First-principles data

LaOsSi3 [I4mm] (-3% biaxial strain in the (001) plane) was studied in r2SCAN meta-GGA, where its density of states within about 0.2 eV of the Fermi energy equals 0.359 states/eV per atom, its total energy per atom referenced to zero strain equals 24.06 meV per atom and its average of the two in-plane principal stresses (tension taken as positive) equals -7.379 GPa. orthorhombic Ta2Pb [Cmcm] was studied in DFT (PBEsol), where its density of states within about 0.2 eV of the Fermi energy equals 0.549 states/eV per atom, its VRH shear modulus G equals 73.23 GPa, its aggregate Young's modulus Y (VRH) equals 191.5 GPa, its ν (Hill average) equals 0.307, its longitudinal acoustic velocity (polycrystalline average) equals 4.014 km s⁻¹ and its transverse wave speed cT in a polycrystalline solid equals 2.117 km s⁻¹. monoclinic Pb2ZnO2BrCl [Cm] was studied in rVV10, where its bulk modulus K equals 43 GPa. Within DFT (PBEsol), Ir2RhCu [P4mm] is found to have a directionally averaged resistivity–mean free path product of 6.887 10⁻¹⁶ Ω m², a basal-plane ρλ of 6.147 10⁻¹⁶ Ω m², an out-of-plane (c-axis) ρλ product of 9.072 10⁻¹⁶ Ω m², a ν (Hill average) of 0.268, a longitudinal acoustic velocity (polycrystalline average) of 5.391 km s⁻¹ and a transverse wave speed cT in a polycrystalline solid of 3.035 km s⁻¹. ScZrRuCo [P4mm] (-1.2% biaxial strain in the (100) plane) was studied in PET-OMat-S (machine-learned potential) (remark: without LO-TO splitting), where its ω_max(Γ) equals 307 cm^-1. BaSrSe2O6 [R-3] (+0.5% uniaxial strain along [1-100]) was studied in r2SCAN meta-GGA, where its lowest optical-branch frequency at the BZ center (negative for an imaginary mode) equals 72.14 cm^-1, its mean high-frequency relative permittivity equals 3.018 and its n∞ (orientational average) equals 1.737. monoclinic TaNbV10 [C2/m] was studied in r2SCAN meta-GGA, where its mean interatomic distance between niobium and its 8 nearest neighbouring atoms equals 2.641 Å and its mean interatomic distance between tantalum and its 8 nearest neighbouring atoms equals 2.660 Å. Within MACE-MPA-0 (machine-learned potential), hexagonal Sr2NiCuSb2 [P-6m2] is found to have a bulk modulus K of 49 GPa. Within DFT (PBEsol), tetragonal Hf3Co2Cu [P4/mmm] is found to have a lowest optical-branch frequency at the BZ center (negative for an imaginary mode) of 49.95 cm^-1. Ag2BiSbSe4 [P2/m] was studied in r²SCAN+D3(BJ) (remark: doubtful: it includes the strain energy of another functional's geometry), where its heat of formation equals -0.26 eV atom⁻¹. Within rev-vdW-DF2, trigonal BaCa3Al8 [P3m1] is found to have a calculated band-gap energy of 0.00 eV. Within optPBE-vdW, In4P3As [Amm2] is found to have a heat of formation of -0.22 eV atom⁻¹. Cs3KS2 [P-4m2] was studied in DFT (PBEsol), where its harmonic average of the effective mass of holes over crystal directions equals 1.917 m₀, its VRH shear modulus G equals 5.86 GPa, its aggregate Young's modulus Y (VRH) equals 15.71 GPa, its elastic stiffness coefficient c11 equals 24.15 GPa, its elastic stiffness coefficient c12 equals 15.08 GPa and its elastic stiffness coefficient c13 equals 10.03 GPa. Within DD-r²SCANH+SOC, monoclinic Ca2MgAsClI2 [Pm] is found to have a calculated band-gap energy of 2.83 eV. BaSr3Zn4In4 [Pm] was studied in PET-OMAD-S (machine-learned potential), where its transverse wave speed cT in a polycrystalline solid equals 1.921 km s⁻¹ and its θD^el equals 213.7 K. Ca2Zn2SiGe [P-6m2] was studied in DFT-LDA, where its calculated band-gap energy equals 0.00 eV. tetragonal BaPt2Zn2 [I4/mmm] was studied in PET-OMAD-S (machine-learned potential), where its volume equals 20.3 Å^3/atom. tetragonal platinum(II) sulfide [P42/m] (+1.5% biaxial strain in the (001) plane) was studied in SevenNet-l3i5 (machine-learned potential) (remark: without LO-TO splitting), where its ω_max(Γ) equals 414 cm^-1. Within r²SCAN+D3(BJ)-ATM, rhombohedral Ca2Y4SO7 [R3m] is found to have a lowest optical-branch frequency at the BZ center (negative for an imaginary mode) of 75.48 cm^-1, a mean high-frequency relative permittivity of 3.774, a n∞ (orientational average) of 1.943 and an extraordinary minus ordinary refractive index of 0.021. cubic In4LaY [F-43m] was studied in r²SCAN+SOC, where its heat of formation equals -0.56 eV atom⁻¹. rhombohedral Hf3Te5Se [R3] was studied in optB88-vdW (remark: without LO-TO splitting), where its ω_max(Γ) equals 187 cm^-1. Within MACE-MPA-0 (machine-learned potential), K2MgSiS4 [I-42m] is found to have a lowest optical-branch frequency at the BZ center (negative for an imaginary mode) of 60.73 cm^-1. Within r2SCAN meta-GGA, wurtzite ZnS [P63mc] (-1.2% uniaxial strain along [11-20]) is found to have an average transverse strain of 0.331 %. Within PET-OMat-S (machine-learned potential), rhombohedral Cd3Mg2S3Se2 [R3m] is found to have an elastic stiffness coefficient c44 of 14.59 GPa, a ν (Hill average) of 0.346, a longitudinal acoustic velocity (polycrystalline average) of 4.234 km s⁻¹, a transverse wave speed cT in a polycrystalline solid of 2.052 km s⁻¹ and a θD^el of 230.6 K.